Crystal, Space group, System, Functional, Result
Cu2ZnSi0.75Ge0.25S4, #31, random alloy, HSE06, calculated energy gap including spin-orbit interaction 2.31 eV; calculated bowing parameter b of the energy gap 0.75 eV
HfZrO4, P-1, "(1-11) surface, ending in O over O and O, from the bulk band edges", r²SCAN, electron affinity (EA) 2.84 eV